* NiIrCl6 (C2): PBE+D3(BJ) mean atomic volume 21.6 A^3/atom
* C1b MnPtSb: SevenNet-l3i5 (machine-learned potential) lowest zone-centre optic mode frequency (negative when imaginary) 114.5 1/cm
* C₄PbSi₃ (P3m1, #156): HSE06 calculated energy gap 1.25 eV
* GeO₄Si (Cmmm, #65), -2.25% biaxial strain in the (001) plane: LDA average high-frequency dielectric constant 3.856, long-wavelength index of refraction (isotropic average) 1.964
* AlInSb₂ (P3m1, #156): MS2 CBM effective mass 0.11 mₑ
* Si₄Ti₃Zr (Cmc2₁, #36), -3% biaxial strain in the (100) plane: PET-OMat-S (machine-learned potential) mean atomic volume 15.2 A^3/atom
* Pb2ZrTiO6 (I4mm): PW91 (remark: doubtful: it includes the strain energy of another functional's geometry) formation enthalpy -2.40 eV atom⁻¹
* PdPt₃Se₃Te (Pm, #6): MACE-MPA-0 (machine-learned potential) lowest zone-centre optic mode frequency (negative when imaginary) 33.55 1/cm
* BiFeO₆Sc₂ (R3, #146): PBEsol formation enthalpy -2.40 eV atom⁻¹
* Al₃Ni₃YZr₂ (Imm2, #44), +2.4% biaxial strain in the (001) plane: MACE-MPA-0 (machine-learned potential) mean atomic volume 17.1 A^3/atom
* Ag₃KLi₄S₄ (P4̄3m, #215): HSE06@PBE calculated Eg^dir 1.992 eV
* Li₄Mg₂PbSn (R3̄m, #166), +3% uniaxial strain along [0001]: PBE lattice constant a 4.764 Å, unit cell dimension c 24.09 Å, calculated density 4.232 g cm⁻³, average distance from each atom to its closest neighbor 2.925 Å, shortest Li–X distance (X in the first shell) 2.914 Å, longest center-to-vertex distance in the Li coordination polyhedron 3.052 Å